DFT results

amorphous InGaZnO4 of low density (4.75 g/cm³), O atom (neighbours Ga at 1.79 Å (which has 4 O), In at 2.09 Å (5 O), In at 2.21 Å (4 O); 2.82 Å from the defect) at an O vacancy (charge 0; the missing O was bonded to 1 In, 1 Ga and 1 Zn; nearest metals In at 1.5 Å, Zn at 1.7 Å, Ga at 2.7 Å, Zn at 2.9 Å and Zn at 3.5 Å); LAK on r2SCAN geometries (remark: such values missed their lab check; a learned potential made the glass; includes a lasting rearrangement of the glass); nuclear quadrupole coupling constant C_Q of ¹⁷O: 4.11 MHz; quadrupolar asymmetry: 0.61